Density: theory against experiment

ThSe2 (Pnma): calculated: r²SCAN 8.367 g/cm³; GGA-PBE 8.37 g/cm³; rev-vdW-DF2 8.5 g/cm³ | lab: 8.5 g/cm³ (PbCl2 type, X-ray density, X-ray diffraction)
PrFeO3 (Pnma): calculated: HSE06 6.78 g/cm³; r²SCAN+U 6.72 g/cm³ | lab: 6.82 g/cm³ (single crystal, X-ray density, X-ray diffraction); 6.789 g/cm³ (perovskite, from unit-cell volume); 6.79 g/cm³ (orthorhombic)
Pr3Si2S8Br (C2/c): calculated: r²SCAN 4.02 g/cm³; r²SCAN+rVV10 4.1 g/cm³ | lab: 4.168 g/cm³ (single crystal, X-ray density)
C40 TaGe2 (P6422): calculated: GGA-PBEsol 11.42 g/cm³; r²SCAN 11.26 g/cm³ | lab: 11.28 g/cm³ (CrSi2 type, pycnometric)
Ti4S5 (P63/mmc): calculated: r²SCAN+rVV10 4 g/cm³ | lab: 3.93 g/cm³ (X-ray density, X-ray powder diffraction)
NaSb5O8 (P-1): calculated: r²SCAN 5.21 g/cm³; HSE06 5.01 g/cm³ | lab: 5.36 g/cm³
tetragonal YC2 (I4/mmm): calculated: GGA-PBE 4.48 g/cm³; GGA-PBEsol 4.643 g/cm³; r²SCAN 4.49 g/cm³ | lab: 4.528 g/cm³ (CaC2 type); 4.53 g/cm³ (tetragonal, theoretical); 4.58 g/cm³ (X-ray density)
ullmannite NiSbS: calculated: GGA-PBEsol 7.025 g/cm³; GGA-PBE 6.67 g/cm³; r²SCAN 6.76 g/cm³ | lab: 6.65 g/cm³ (ullmannite, specific gravity of mineral)
Pb2OF2 (P42/nmc): calculated: r²SCAN 8.08 g/cm³; GGA-PBE 7.52 g/cm³; HSE06 7.83 g/cm³ | lab: 8.16 g/cm³ (single crystal, measured density)
FeOCl (Pmmn): calculated: r²SCAN+rVV10 3.68 g/cm³; GGA-PBE 3.21 g/cm³; r²SCAN 3.52 g/cm³ | lab: 3.606 g/cm³ (single crystal, X-ray density)
γ-Er2Si2O7: calculated: r²SCAN+rVV10 6.08 g/cm³; HSE06 6.01 g/cm³; r²SCAN 6.03 g/cm³ | lab: 5.93 g/cm³ (type D (monoclinic), powder, X-ray density); 5.85 g/cm³ (directly measured density); 5.82 g/cm³ (type D (monoclinic), powder, 293 K, pycnometer); 5.98 g/cm³ (X-ray density)
CuAs2O4 (P42/mbc): calculated: r²SCAN 4.41 g/cm³; GGA-PBEsol 4.432 g/cm³; r²SCAN+D3(BJ) 4.562 g/cm³ | lab: 4.49 g/cm³ (trippkeite, single crystal)